DFT results

wurtzite ZnO (P63mc), Sc on Zn's site, charge +1
functional: r²SCAN
distance from Sc to O (the 3 nearest O): 1.99 Å
stretching force constant between Sc and O (the 3 nearest O): 10.7 eV/Å²
distance from Sc to O (the 4th nearest O): 2.01 Å
stretching force constant between Sc and O (the 4th nearest O): 9.8 eV/Å²

ZnInGaO4 (No. 160), Sc incorporated on the Zn sublattice, modeled as ordered, charge state q = +1
functional: r²SCAN
distance from Sc to O (the 3 nearest O): 2.01 Å
stretching force constant between Sc and O (the 3 nearest O): 9.2 eV/Å²
distance from Sc to O (the 4th nearest O): 2.02 Å
stretching force constant between Sc and O (the 4th nearest O): 8.1 eV/Å²
distance from Sc to O (the 5th nearest O): 2.31 Å
stretching force constant between Sc and O (the 5th nearest O): 0.7 eV/Å²

MgO (Fm-3m), Sc on Mg's site, charge +1
functional: HSE
distance from Sc to O (the 6 nearest O): 2.09 Å
stretching force constant between Sc and O (the 6 nearest O): 3.9 eV/Å²